DFT results

At the HSE06@PBE level, ordered Si0.5Ge0.5 [Cc] (under biaxial strain of -2% in the (010) plane) shows a theoretical band gap of 0.7 eV. When Si0.5Ge0.5 (alloy, amorphous) is measured, the optical gap is 1.45 eV (film, hydrogenated a-Si,Ge:H, about 50 at.% Ge, glow discharge, Tauc plot).